Simulation summary

We ran DFT-HSE06 on a (11-20) slab of Mg2SSe (space group R3m) (10.3 Å slab) and found that its calculated smallest direct gap is 3.767 eV.